{"compound": "LaGdGa2Al6", "space_group": "Amm2", "method": "HSE06", "bulk modulus [GPa]": 77}
{"compound": "VPd", "space_group": "#51", "method": "PBEsol", "lowest optical phonon at the zone centre (negative if imaginary) [cm⁻¹]": 83.62}
{"compound": "SrSnO3", "space_group": "Imma", "system": "+6.75% shear strain between [001] and [100]", "method": "PBEsol", "remark": "without LO-TO splitting", "top optical phonon [cm⁻¹]": 735}
{"compound": "Au3VSSe3", "space_group": "R3m", "method": "LDA", "calculated smallest direct gap [eV]": 0.846}
{"compound": "RbPbIrH6", "space_group": "#156", "system": "same cell size and shape as CsPbIrH6", "method": "HSE06", "calculated band gap [eV]": 2.84}
{"compound": "KLiCdSe2", "space_group": "#119", "method": "PET-OMAD-S (machine-learned potential)", "remark": "without LO-TO splitting", "top optical phonon [cm⁻¹]": 320}
{"compound": "TaNbC", "space_group": "P31m", "method": "SevenNet-0 (machine-learned potential)", "lowest optical phonon at the zone centre (negative if imaginary) [cm⁻¹]": 85.66}
{"compound": "AuGaS2", "space_group": "#9", "method": "r²SCAN", "volume [Å³ per atom]": 21.9}